First-principles data

Formula & Case & Functional & Remark & log10 of the reactive sticking probability at 300 °C, assuming no blocking by the layer \\
\hline
HCOOH* → COOH* + H* on Ru(10-15) precovered with 5.9 C2H5/nm² & 1.35 nm² of surface per periodic cell & harmonic transition-state theory on RPBE//rev-vdW-DF2 & the layer has a lower arrangement that the search missed; the search may have missed a lower arrangement of the layer; any barrier to entering the layer is left out & -20.1 \\
HCOOH* → HCO* + OH* on the Mo(110) surface with 2.3 (Cp) nm⁻² preadsorbed & 1.75 nm² of surface per periodic cell & harmonic transition-state theory on r²SCAN+rVV10//rev-vdW-DF2 & the same calculation in rev-vdW-DF2 missed its lab check on clean surfaces' barriers; any barrier to entering the layer is left out & 0.0 \\
the reaction N2H4* → NH2NH* + H* on Ir(111) precovered with 1.2 (EtCp) per nm² & 1.61 nm² cell & harmonic transition-state theory on optB88-vdW//rev-vdW-DF2 & the same calculation in rev-vdW-DF2 missed its lab check on clean surfaces' barriers; any barrier to entering the layer is left out & 0.0 \\
reaction Rh(C2H4)2(Cp)* → Rh(cyclo[CCHCHCHCH])(C2H4)2* + H* on Rh(211) precovered with 11.2 H per nm² & 1.78 nm² of surface per periodic cell & harmonic transition-state theory on optB88-vdW//rev-vdW-DF2 & the same calculation in rev-vdW-DF2 missed its lab check on clean surfaces' barriers; may be too fast, as any rise to the separated fragments isn't counted & 0.0 \\